First-principles data

We ran RPBE on Cu (fcc) sigma-3 (111)[1-10] symmetric tilt grain boundary containing Ta (A = 0.66 nm² per solute) (remark: the same calculation in r2SCAN missed its lab check) and found that its segregation energy from a substitutional site in bulk Cu (negative if bound) (most stable site) is -0.02 eV.